Simulation summary

Formula; Symmetry; System; experimental value; Method; WF [eV]
Ga2AsSe(211); P4/mmm, no. 123; -; -; DFT-PBEsol; 4.7
Hf5N2(22-1); C2/c, no. 15; -; -; DFT-r2SCAN; 4.0
ZrAsSe(001); P4/nmm, no. 129; -; -; r2SCAN+rVV10; 4.5
perovskite calcium ruthenium trioxide(121); -; -; -; DFT-r2SCAN; 4.6
Pd3Zn; I4/mmm; (111) surface; -; DFT-r2SCAN; 4.7
Rh6AuIn5(132); Cmmm, no. 65; -; -; DFT-r2SCAN; 4.6
Co3Al3Si(01-12); R-3m, no. 166; -; -; DFT-r2SCAN; 4.5
Sc2SiAs(111); Cmcm, no. 63; -; -; DFT-r2SCAN; 4.0
FeNi4; I4/m; (001) surface; FeNi4 (Fm-3m): work function 5 eV; DFT-r2SCAN; 4.8
Mn3Cu(10-1); C2/m, no. 12; -; -; DFT-r2SCAN; 4.3
OsAl(310); Pm-3m, no. 221; -; -; DFT-r2SCAN; 4.4
La3Zn11(101); Immm, no. 71; -; -; r2SCAN+rVV10; 3.8
LiIrAl2(221); Fm-3m, no. 225; -; -; DFT-r2SCAN; 3.9
Ba3AgN(11-20); P63/mmc, no. 194; -; -; DFT-r2SCAN; 2.6
ZrTaTc2; Fm-3m; (110) surface; -; DFT-r2SCAN; 4.4
VNi15Sn4(115); P4/mmm, no. 123; nonmagnetic calculation; -; DFT-r2SCAN; 4.8
Tl5Pb; Cmmm; (021) surface; -; DFT-r2SCAN; 3.6
HfRhSi(013); Pnma, no. 62; -; -; DFT-r2SCAN; 4.3
TbAl4(100); Imma, no. 74; -; -; DFT-r2SCAN; 4.0
HoRh4Si2(010); Pnma, no. 62; -; -; DFT-r2SCAN; 4.1
SrCu4As2; R-3m; (11-20) surface; -; DFT-PBEsol; 3.9
DyPt2In; P63/mmc; (10-16) surface; -; DFT-PBEsol; 3.7
Sc6TeSe5(10-1); C2/m, no. 12; -; -; DFT-r2SCAN; 2.9
epsilon-FeSi; P213; (210) surface; -; DFT-r2SCAN; 4.7